Computed values

SbTeBr (space group P3m1), two-dimensional (2D) nanosheet, 2-layer | HSE12 (remark: doubtful) | IP 6.85 eV
Be2HgZn3S6 (space group C2), (100) surface, 16.7 Å film | sX-LDA | IP 6.67 eV
RbTiSe2, (001) thin film, approximately 8 Å thick, indexed in the unit cell of the ordered structure | HSE06 hybrid DFT | IP 4.86 eV
Ag2TeI4 (space group I4/m), (100) surface, 8.0 Å film | r2SCAN meta-GGA | IP 6.21 eV
Si3Ge2Sn (space group I-4m2), (100) face, H-capped slab of thickness 6.0 Å | HISS | IP 4.99 eV
LaCuO3 (space group Pbcm), (100) surface, 8.0 Å film | HSE06 hybrid DFT | IP 5.89 eV
FeMoO4Cl (space group P4/nmm), two-dimensional (2D) nanosheet, 2-layer | r²SCAN+rVV10 (remark: not the ground state) | IP 8.39 eV
SnGeSeTe (space group R3m), (010) surface, 10.4 Å film | r²SCAN-L | IP 4.50 eV
CdZn2Se3 (space group Cc), (010) face, 6.1 Å thick layer | r²SCAN+D4 | IP 5.80 eV
Ba2Se3 (space group I41md), (110) face, 6.4 Å thick layer | r2SCAN meta-GGA | IP 4.23 eV
AgAsO3 (space group C2/m), (110) face, 12.2 Å thick layer | DFT (PBEsol) | IP 6.23 eV
CdO (cadmium oxide), (10-10) thin film, slab thickness of about 13 Å | HSE06 hybrid DFT | IP 6.40 eV
Al2B4N5P (space group R3), two-dimensional (2D) nanosheet, 2-layer | HSE12s (remark: doubtful) | IP 6.18 eV
CsI4 (space group P21/c), (001) face, 10.2 Å thick layer | DFT (PBEsol) | IP 5.54 eV
ordered PtS0.5Te1.5, two-dimensional (2D) nanosheet | r2SCAN meta-GGA | IP 4.90 eV
Ra2ZrO4 (space group I4/mmm), (100) surface, 10.5 Å film | HSE06 hybrid DFT | IP 4.25 eV
Ba2Ta2O7 (space group C2/m), (110) face, 18.6 Å thick layer | MGGAC | IP 6.51 eV
BaHfWN4 (space group P21/m), (110) face, 7.9 Å thick layer | DFT-LDA | IP 4.12 eV
ordered HgSe0.5Te0.5 (space group I-42d), (110) face, 9.0 Å thick layer | DFT-LDA | IP 5.33 eV
RaTe (space group Fm-3m), (001) surface, 10.7 Å film | LAK | IP 4.45 eV
ordered Cs0.4Li0.6Br (space group C2/m), (010) face, 6.5 Å thick layer | HSE06 hybrid DFT | IP 6.39 eV
Ga5NPAs3 (space group Cm), (010) face, 5.7 Å thick layer | WC | IP 5.27 eV
PH4I (space group P4/nmm), two-dimensional (2D) nanosheet, 1-layer | r²SCAN+D3(BJ) | IP 6.20 eV
VSnS4 (space group Pmn21), two-dimensional (2D) nanosheet, 1-layer | r²SCAN+rVV10 (remark: doubtful) | IP 6.25 eV
MgZrTiO5 (space group C2/m), (001) face, 10.2 Å thick layer | WC | IP 5.75 eV
BSe (boron monoselenide) (space group R-3m), two-dimensional (2D) nanosheet, 2-layer | DFT-LDA | IP 5.41 eV
CaCu2GeS4 (space group I-42m), (100) surface, 11.6 Å film | DFT (PBEsol) | IP 4.98 eV
BaSrSi (space group Pnma), (100) face, 16.8 Å thick layer | r²SCAN+SOC | IP 1.81 eV
FrZnI3 (space group Cmc21), (010) face, 14.7 Å thick layer | HSE06 hybrid DFT | IP 6.57 eV
KAcSeTe (space group R3m), (11-20) surface, 7.0 Å film | r2SCAN meta-GGA | IP 4.20 eV
Pb4CdTe5, (100) film, about 8 Å thick ({322} on the underlying cubic axes), with S for the outermost Te | HSE06 hybrid DFT | IP 4.82 eV
Li5CuO4, (100) film, about 10 Å thick (on the ordered crystal's own axes), with K for the outermost Li | HISS | IP 1.94 eV